hafnium-doped SnO2 (space group P42/mnm) with 6.25% of the tin substituted (1.7×10²¹ dopant atoms/cm³), non-SOC calculation, ordered array of neutral impurities, host at its undoped r2SCAN lattice constants / LAK on r²SCAN geometries (remark: not checked against measurements) / dopant scattering potential for electrons (rms matrix element times cell volume, between states 0.82 Å⁻¹ apart and 1.90 eV from the band edge) 46 eV Å³
InGaZnO4 (R3m) with Zr on 25% of the Zn sites (3.1×10²¹ cm⁻³), crystal with Ga and Zn in separate layers, periodic array of neutral dopants, at the undoped r2SCAN lattice, no spin-orbit coupling / r²SCAN (remark: not checked against measurements) / dopant scattering potential for electrons (rms matrix element times cell volume, between states 1.12 Å⁻¹ apart and 2.69 eV from the band edge) 23 eV Å³
InGaZnO4 (R3m) with Si on 25% of the Ga sites (3.1×10²¹ cm⁻³), crystal with Ga and Zn in separate layers, periodic array of neutral dopants, at the undoped r2SCAN lattice, no spin-orbit coupling / r²SCAN (remark: not checked against measurements) / dopant scattering potential for electrons (rms matrix element times cell volume, between states 1.12 Å⁻¹ apart and 2.69 eV from the band edge) 40 eV Å³
heavily P-doped 4H-SiC (P6_3mc) with 2.08% substitution on the Si sublattice (1.0×10²¹ cm⁻³), ordered array of neutral impurities on quasi-cubic (k) sites, 4 nearest-neighbor C, pure host's r2SCAN lattice, local symmetry 3m, spin-orbit coupling neglected / HSE06 on r²SCAN geometries (remark: not checked against measurements; another form is close in energy, and other methods may prefer it) / dopant scattering potential for electrons (rms matrix element times cell volume, between states 1.18 Å⁻¹ apart and 0.00 eV from the band edge) 19 eV Å³
3C-SiC:Sn (F-43m, [Sn] = 1.8×10²¹ cm⁻³, 3.7% of Si sites), non-SOC calculation, ordered array of neutral impurities, host at its undoped r2SCAN lattice constants / LAK on r²SCAN geometries (remark: not checked against measurements) / dopant scattering potential for electrons (rms matrix element times cell volume, between states 0.96 Å⁻¹ apart and 0.89 eV from the band edge) 6 eV Å³
β-Ga2O3 (C2/m) with Ta on 4.17% of the Ga sites (1.6×10²¹ cm⁻³), periodic array of neutral dopants, site beside 6 O, at the undoped r2SCAN lattice, no spin-orbit coupling / r²SCAN (remark: not checked against measurements) / dopant scattering potential for electrons (rms matrix element times cell volume, between states 0.67 Å⁻¹ apart and 1.21 eV from the band edge) 20 eV Å³
InGaZnO4 in the R3m structure with 6.25% H occupancy of the O positions (dopant density 3.1×10²¹ cm⁻³), crystal with Ga and Zn in separate layers, periodic array of neutral dopants, site beside 1 Ga and 3 Zn, at the undoped r2SCAN lattice, no spin-orbit coupling / LAK on r²SCAN geometries (remark: not checked against measurements) / dopant scattering potential for electrons (rms matrix element times cell volume, between states 1.12 Å⁻¹ apart and 2.69 eV from the band edge) 140 eV Å³
InGaZnO4 in the R3m structure with 11.1% Al occupancy of the In positions (dopant density 1.4×10²¹ cm⁻³), ordered uncharged dopants in a crystal with separate gallium and zinc layers, r2SCAN-optimized lattice of the undoped material, spin-orbit effects ignored / r²SCAN (remark: not checked against measurements) / dopant scattering potential for electrons (rms matrix element times cell volume, between states 0.73 Å⁻¹ apart and 1.51 eV from the band edge) 47 eV Å³
Ge-doped 4H-SiC (P6₃mc, 0.781% of C sites substituted, 3.8×10²⁰ cm⁻³), ordered array of neutral impurities on quasi-cubic (k) sites, 4 nearest-neighbor Si, pure host's r2SCAN lattice, local symmetry 3m, spin-orbit coupling neglected / r²SCAN (remark: not checked against measurements; another form is close in energy, and other methods may prefer it) / dopant scattering potential for electrons (rms matrix element times cell volume, between states 1.18 Å⁻¹ apart and 0.00 eV from the band edge) 11 eV Å³
chlorine-doped SnO2 (space group P42/mnm) with 3.12% of the oxygen substituted (1.7×10²¹ dopant atoms/cm³), periodic impurities in the neutral charge state, lattice vectors from r2SCAN before doping, defect point group C_2v, SOC off / HSE06 on r²SCAN geometries (remark: not checked against measurements; another form is close in energy, and other methods may prefer it) / dopant scattering potential for electrons (rms matrix element times cell volume, between states 0.82 Å⁻¹ apart and 1.90 eV from the band edge) 31 eV Å³
InP:Bi (F-43m, [Bi] = 1.2×10²¹ cm⁻³, 6.25% of the P sublattice), neutral dopant repeated periodically, cell clamped at the dopant-free r2SCAN+rVV10 lattice, SO coupling ignored / HSE06 on r²SCAN geometries (remark: not checked against measurements) / dopant scattering potential for electrons (rms matrix element times cell volume, between states 1.07 Å⁻¹ apart and 0.81 eV from the band edge) 28 eV Å³
InGaZnO4 (R3m) with Sn on 6.25% of the In sites (7.7×10²⁰ cm⁻³), crystal with Ga and Zn in separate layers, periodic array of neutral dopants, at the undoped r2SCAN lattice, no spin-orbit coupling / TASK on r²SCAN geometries (remark: not checked against measurements) / dopant scattering potential for electrons (rms matrix element times cell volume, between states 0.60 Å⁻¹ apart and 1.09 eV from the band edge) 67 eV Å³
InGaZnO4 in the R3m structure with 25% Hf occupancy of the In positions (dopant density 3.1×10²¹ cm⁻³), ordered uncharged dopants in a crystal with separate gallium and zinc layers, r2SCAN-optimized lattice of the undoped material, spin-orbit effects ignored / TASK on r²SCAN geometries (remark: not checked against measurements) / dopant scattering potential for electrons (rms matrix element times cell volume, between states 1.12 Å⁻¹ apart and 2.69 eV from the band edge) 18 eV Å³
SnO2 (space group P42/mnm) with 1.56% of the O atoms replaced by F (8.6×10²⁰ cm⁻³), non-SOC calculation, ordered array of neutral impurities, host at its undoped r2SCAN lattice constants / TASK on r²SCAN geometries (remark: not checked against measurements) / dopant scattering potential for electrons (rms matrix element times cell volume, between states 0.66 Å⁻¹ apart and 1.28 eV from the band edge) 55 eV Å³
ZnO (P63mc) with Mo on 2.78% of the Zn sites (1.2×10²¹ cm⁻³), periodic array of neutral dopants, at the undoped r2SCAN lattice, site symmetry 3m, no spin-orbit coupling / TASK on r²SCAN geometries (remark: not checked against measurements; dopant states pin the Fermi level, so the carrier count is an estimate) / dopant scattering potential for electrons (rms matrix element times cell volume, between states 0.60 Å⁻¹ apart and 1.05 eV from the band edge) 33 eV Å³
heavily Ge-doped 4H-SiC (P6_3mc) with 2.08% substitution on the C sublattice (1.0×10²¹ cm⁻³), ordered array of neutral impurities on quasi-cubic (k) sites, 4 nearest-neighbor Si, pure host's r2SCAN lattice, local symmetry 3m, spin-orbit coupling neglected / LAK on r²SCAN geometries (remark: not checked against measurements; another form is close in energy, and other methods may prefer it) / dopant scattering potential for electrons (rms matrix element times cell volume, between states 1.18 Å⁻¹ apart and 0.00 eV from the band edge) 42 eV Å³
InGaZnO4 in the R3m structure with 11.1% W occupancy of the Ga positions (dopant density 1.4×10²¹ cm⁻³), crystalline, Ga and Zn in distinct layers, ordered neutral dopants, lattice constants fixed at pristine r2SCAN values, dopant site symmetry m, SOC neglected / HSE06 on r²SCAN geometries (remark: not checked against measurements; another form is close in energy, and other methods may prefer it) / dopant scattering potential for electrons (rms matrix element times cell volume, between states 0.73 Å⁻¹ apart and 1.51 eV from the band edge) 51 eV Å³
In2O3 (cubic, Ia-3) with a substitutional F content of 9.5×10²⁰/cm³ (2.08% of O lattice sites), non-SOC calculation, ordered array of neutral impurities, host at its undoped r2SCAN lattice constants / TASK on r²SCAN geometries (remark: not checked against measurements) / dopant scattering potential for electrons (rms matrix element times cell volume, between states 0.62 Å⁻¹ apart and 1.21 eV from the band edge) 26 eV Å³
Si:C (Fd-3m, 3.12 at.% substitutional, N_C = 1.5×10²¹ cm⁻³), non-SOC calculation, ordered array of neutral impurities, host at its undoped r2SCAN lattice constants / r²SCAN (remark: not checked against measurements) / dopant scattering potential for electrons (rms matrix element times cell volume, between states 1.15 Å⁻¹ apart and 0.13 eV from the band edge) 21 eV Å³
SnO2 (P42/mnm) with Nb on 4.17% of the Sn sites (1.1×10²¹ cm⁻³), periodic array of neutral dopants, at the undoped r2SCAN lattice, no spin-orbit coupling / r²SCAN (remark: not checked against measurements; dopant states pin the Fermi level, so the carrier count is an estimate) / dopant scattering potential for electrons (rms matrix element times cell volume, between states 0.65 Å⁻¹ apart and 1.50 eV from the band edge) 61 eV Å³
heavily doped SiGe (F-43m) with 3.7% substitution of Si by C ([C] = 8.7×10²⁰ cm⁻³), ordered alloy, neutral dopants in a periodic supercell, undoped r2SCAN lattice parameters, without SOC / TASK on r²SCAN geometries (remark: not checked against measurements) / dopant scattering potential for electrons (rms matrix element times cell volume, between states 1.07 Å⁻¹ apart and 0.12 eV from the band edge) 28 eV Å³
In2O3 (Ia-3) with Sb on 3.12% of the In sites (9.5×10²⁰ cm⁻³), periodic array of neutral dopants, site beside 6 O, at the undoped r2SCAN lattice, site symmetry -3, no spin-orbit coupling / HSE06 on r²SCAN geometries (remark: not checked against measurements; another form is close in energy, and other methods may prefer it; its carriers just fill a band of the ordered array, and might be free in a random alloy) / dopant scattering potential for electrons (rms matrix element times cell volume, between states 0.62 Å⁻¹ apart and 1.21 eV from the band edge) 210 eV Å³
antimony-doped SnO2 (space group P42/mnm) with 4.17% of the tin substituted (1.1×10²¹ dopant atoms/cm³), non-SOC calculation, ordered array of neutral impurities, host at its undoped r2SCAN lattice constants / TASK on r²SCAN geometries (remark: not checked against measurements) / dopant scattering potential for electrons (rms matrix element times cell volume, between states 0.65 Å⁻¹ apart and 1.50 eV from the band edge) 120 eV Å³
GaAs:Si (F-43m, [Si] = 1.4×10²¹ cm⁻³, 6.25% of the Ga sublattice), non-SOC calculation, ordered array of neutral impurities, host at its undoped r2SCAN lattice constants / r²SCAN (remark: not checked against measurements) / dopant scattering potential for electrons (rms matrix element times cell volume, between states 1.11 Å⁻¹ apart and 0.41 eV from the band edge) 32 eV Å³